formula, space group, case, method, remark, surface formation energy [J/m²]
monoclinic YNbO4(100) surface, "P21, #4", 10.2 Å film, PBEsol, -, 1.0
Cd4ZnS2Se3, Imm2, "(100) surface, 8.3 Å film", PET-OMAD-S (machine-learned potential), -, 0.4
monoclinic BaSe2(010) surface, "C2/c, #15", 12.0 Å film, r²SCAN+D3(BJ), -, 0.7
monoclinic CaBAs(010) surface, "C2/m, #12", 7.1 Å film, PBEsol, "doubtful: the cells may differ in a second way, such as a distortion that only some of them made, so their differences needn't come from the stated change", -1.0
hexagonal MgLiP(10-10) surface, "P-62m, #189", 17.0 Å film, RPBE, doubtful: it includes the strain energy of another functional's geometry, 0.8
C54 TiSi2, Fddd, "(001) surface, 8.4 Å film", PBEsol, doubtful: it includes the strain energy of another functional's geometry, 2.2
WMo2Si6, C222, "(001) surface, 13.2 Å film", PET-OMAD-S+D3(BJ) (machine-learned potential), -, 2.7
rhombohedral Sb(0001) surface, -, 11.1 Å film, LDA, doubtful: it includes the strain energy of another functional's geometry, 0.4